| crystal | symmetry | method | result |
|---|---|---|---|
| CaIr4Ga6 | I-42m | r2SCAN | mean atoms-in-molecules (AIM) basin volume for Ca 13.6 Å^3; mean atoms-in-molecules (AIM) basin volume for Ir 22.8 Å^3; mean atoms-in-molecules (AIM) basin volume for Ga 15.6 Å^3 |
| MnPd14Au intermetallic | P4/mmm, tetragonal | r2SCAN | mean atoms-in-molecules (AIM) basin volume for Mn 10.9 Å^3; mean atoms-in-molecules (AIM) basin volume for Pd 15.3 Å^3; mean atoms-in-molecules (AIM) basin volume for Au 16.8 Å^3 |
| KGeWO5 | C2/c, monoclinic | r²SCAN+U | mean atoms-in-molecules (AIM) basin volume for K 17.2 Å^3; mean atoms-in-molecules (AIM) basin volume for Ge 8.0 Å^3; mean atoms-in-molecules (AIM) basin volume for W 9.8 Å^3; mean atoms-in-molecules (AIM) basin volume for O 14.8 Å^3 |
| AlRhF6 (aluminum rhodium fluoride) | R-3, rhombohedral | r2SCAN | mean atoms-in-molecules (AIM) basin volume for Al 3.0 Å^3; mean atoms-in-molecules (AIM) basin volume for Rh 11.7 Å^3; mean atoms-in-molecules (AIM) basin volume for F 12.3 Å^3 |
| CaScCo4 intermetallic | F-43m, cubic | r2SCAN | mean atoms-in-molecules (AIM) basin volume for Ca 11.8 Å^3; mean atoms-in-molecules (AIM) basin volume for Sc 11.5 Å^3; mean atoms-in-molecules (AIM) basin volume for Co 16.1 Å^3 |
| CsGa(SeO4)2 | P-3 | r2SCAN | mean atoms-in-molecules (AIM) basin volume for Cs 36.8 Å^3; mean atoms-in-molecules (AIM) basin volume for Ga 6.8 Å^3; mean atoms-in-molecules (AIM) basin volume for Se 8.3 Å^3; mean atoms-in-molecules (AIM) basin volume for O 15.9 Å^3 |
| AuZn12Ga6 intermetallic | R-3, rhombohedral | r2SCAN | mean atoms-in-molecules (AIM) basin volume for Au 24.4 Å^3; mean atoms-in-molecules (AIM) basin volume for Zn 15.9 Å^3; mean atoms-in-molecules (AIM) basin volume for Ga 18.1 Å^3 |
| Fe3Ni4Ir intermetallic | C2/m, monoclinic | r2SCAN | mean atoms-in-molecules (AIM) basin volume for Fe 10.4 Å^3; mean atoms-in-molecules (AIM) basin volume for Ni 11.2 Å^3; mean atoms-in-molecules (AIM) basin volume for Ir 16.8 Å^3 |
| Nb5GaP2 (niobium gallium phosphide) | I4/mcm, tetragonal | r2SCAN | mean atoms-in-molecules (AIM) basin volume for Nb 15.3 Å^3; mean atoms-in-molecules (AIM) basin volume for Ga 18.4 Å^3; mean atoms-in-molecules (AIM) basin volume for P 16.4 Å^3 |
| YNbNi | Pmmn | r2SCAN | mean atoms-in-molecules (AIM) basin volume for Y 16.9 Å^3; mean atoms-in-molecules (AIM) basin volume for Nb 18.4 Å^3; mean atoms-in-molecules (AIM) basin volume for Ni 23.0 Å^3 |
| Sc3RuIr2 intermetallic | P-3m1, trigonal | r2SCAN | mean atoms-in-molecules (AIM) basin volume for Sc 9.6 Å^3; mean atoms-in-molecules (AIM) basin volume for Ru 21.2 Å^3; mean atoms-in-molecules (AIM) basin volume for Ir 24.3 Å^3 |
| LaCoGe (lanthanum cobalt germanide) | Pnma, orthorhombic | r2SCAN | mean atoms-in-molecules (AIM) basin volume for La 21.5 Å^3; mean atoms-in-molecules (AIM) basin volume for Co 15.6 Å^3; mean atoms-in-molecules (AIM) basin volume for Ge 21.9 Å^3 |
| TlAgMoO5 (thallium silver molybdenum oxide) | C2/c, monoclinic | r2SCAN | mean atoms-in-molecules (AIM) basin volume for Tl 17.2 Å^3; mean atoms-in-molecules (AIM) basin volume for Ag 21.5 Å^3; mean atoms-in-molecules (AIM) basin volume for Mo 10.8 Å^3; mean atoms-in-molecules (AIM) basin volume for O 15.5 Å^3 |
| Y2RuPd intermetallic | P4/mmm, tetragonal | r2SCAN | mean atoms-in-molecules (AIM) basin volume for Y 14.9 Å^3; mean atoms-in-molecules (AIM) basin volume for Ru 26.0 Å^3; mean atoms-in-molecules (AIM) basin volume for Pd 25.9 Å^3 |
| Na2Ag2NiCl6 (sodium silver nickel chloride) | C2/m, monoclinic | r²SCAN+U+rVV10 | mean atoms-in-molecules (AIM) basin volume for Na 8.7 Å^3; mean atoms-in-molecules (AIM) basin volume for Ag 19.3 Å^3; mean atoms-in-molecules (AIM) basin volume for Ni 10.5 Å^3; mean atoms-in-molecules (AIM) basin volume for Cl 27.8 Å^3 |
| OsSbS | P21/c, monoclinic | r2SCAN | mean atoms-in-molecules (AIM) basin volume for Os 17.6 Å^3; mean atoms-in-molecules (AIM) basin volume for Sb 20.8 Å^3; mean atoms-in-molecules (AIM) basin volume for S 17.7 Å^3 |
| HoRhGe2 | Immm | r2SCAN | mean atoms-in-molecules (AIM) basin volume for Ho 16.2 Å^3; mean atoms-in-molecules (AIM) basin volume for Rh 19.9 Å^3; mean atoms-in-molecules (AIM) basin volume for Ge 19.1 Å^3 |
| Ba6TlTe2I3 | C2/m, monoclinic | r²SCAN+rVV10 | mean atoms-in-molecules (AIM) basin volume for Tl 61.9 Å^3; mean atoms-in-molecules (AIM) basin volume for Ba 31.7 Å^3; mean atoms-in-molecules (AIM) basin volume for Te 56.0 Å^3; mean atoms-in-molecules (AIM) basin volume for I 55.6 Å^3 |
| LaNi6Ga6 intermetallic | Immm, orthorhombic | r2SCAN | mean atoms-in-molecules (AIM) basin volume for La 19.0 Å^3; mean atoms-in-molecules (AIM) basin volume for Ni 12.8 Å^3; mean atoms-in-molecules (AIM) basin volume for Ga 14.1 Å^3 |
| Al2Na2SiS6 | Cc, monoclinic | r2SCAN | mean atoms-in-molecules (AIM) basin volume for Na 10.4 Å^3; mean atoms-in-molecules (AIM) basin volume for Al 5.2 Å^3; mean atoms-in-molecules (AIM) basin volume for Si 5.5 Å^3; mean atoms-in-molecules (AIM) basin volume for S 35.4 Å^3 |
| Ba2ZnGa2 | Immm | r2SCAN | mean atoms-in-molecules (AIM) basin volume for Ba 32.1 Å^3; mean atoms-in-molecules (AIM) basin volume for Zn 25.2 Å^3; mean atoms-in-molecules (AIM) basin volume for Ga 31.8 Å^3 |
| C10H18CdN4O8 | C2/m, monoclinic | r²SCAN+rVV10 | mean atoms-in-molecules (AIM) basin volume for N 13.1 Å^3; mean atoms-in-molecules (AIM) basin volume for H 3.8 Å^3; mean atoms-in-molecules (AIM) basin volume for Cd 15.1 Å^3; mean atoms-in-molecules (AIM) basin volume for C 8.5 Å^3; mean atoms-in-molecules (AIM) basin volume for O 17.4 Å^3 |
| Sr3PdIn3 intermetallic | C2/m, monoclinic | r2SCAN | mean atoms-in-molecules (AIM) basin volume for Sr 22.6 Å^3; mean atoms-in-molecules (AIM) basin volume for Pd 30.2 Å^3; mean atoms-in-molecules (AIM) basin volume for In 40.5 Å^3 |
| CoRh2F11 (cobalt rhodium fluoride) | Iba2, orthorhombic | r²SCAN+U+rVV10 | mean atoms-in-molecules (AIM) basin volume for Co 9.5 Å^3; mean atoms-in-molecules (AIM) basin volume for Rh 10.2 Å^3; mean atoms-in-molecules (AIM) basin volume for F 12.7 Å^3 |
| Mg3Au4Al2 intermetallic | C2/m, monoclinic | r2SCAN | mean atoms-in-molecules (AIM) basin volume for Mg 5.8 Å^3; mean atoms-in-molecules (AIM) basin volume for Au 31.4 Å^3; mean atoms-in-molecules (AIM) basin volume for Al 9.4 Å^3 |
| YZnGa5 intermetallic | P4/mmm, tetragonal | r2SCAN | mean atoms-in-molecules (AIM) basin volume for Y 15.3 Å^3; mean atoms-in-molecules (AIM) basin volume for Zn 14.6 Å^3; mean atoms-in-molecules (AIM) basin volume for Ga 20.4 Å^3 |
| La8Ir3PtTe4 | R-3m | r²SCAN+rVV10 | mean atoms-in-molecules (AIM) basin volume for La 22.8 Å^3; mean atoms-in-molecules (AIM) basin volume for Ir 33.3 Å^3; mean atoms-in-molecules (AIM) basin volume for Pt 33.6 Å^3; mean atoms-in-molecules (AIM) basin volume for Te 41.4 Å^3 |
| Ba7MnFe6F34 (barium manganese iron fluoride) | C2/m, monoclinic | r²SCAN+U | mean atoms-in-molecules (AIM) basin volume for Ba 23.6 Å^3; mean atoms-in-molecules (AIM) basin volume for Mn 10.4 Å^3; mean atoms-in-molecules (AIM) basin volume for Fe 7.2 Å^3; mean atoms-in-molecules (AIM) basin volume for F 14.8 Å^3 |
| Cs3AcU2Se6 (cesium actinium uranium selenide) | C2/m, monoclinic | r²SCAN+rVV10 | mean atoms-in-molecules (AIM) basin volume for Cs 39.0 Å^3; mean atoms-in-molecules (AIM) basin volume for Ac 26.2 Å^3; mean atoms-in-molecules (AIM) basin volume for U 23.4 Å^3; mean atoms-in-molecules (AIM) basin volume for Se 39.4 Å^3 |
| La2Cu4Ga3Sn | P-4m2 | r2SCAN | mean atoms-in-molecules (AIM) basin volume for La 22.2 Å^3; mean atoms-in-molecules (AIM) basin volume for Cu 16.8 Å^3; mean atoms-in-molecules (AIM) basin volume for Ga 18.6 Å^3; mean atoms-in-molecules (AIM) basin volume for Sn 23.3 Å^3 |
| Al2MnAsO8 | Cmmm, orthorhombic | r²SCAN+U | mean atoms-in-molecules (AIM) basin volume for Mn 6.5 Å^3; mean atoms-in-molecules (AIM) basin volume for Al 3.1 Å^3; mean atoms-in-molecules (AIM) basin volume for As 5.7 Å^3; mean atoms-in-molecules (AIM) basin volume for O 11.3 Å^3 |
| YHBr3 | P2/c, monoclinic | r²SCAN+rVV10 | mean atoms-in-molecules (AIM) basin volume for Y 15.4 Å^3; mean atoms-in-molecules (AIM) basin volume for H 10.1 Å^3; mean atoms-in-molecules (AIM) basin volume for Br 40.0 Å^3 |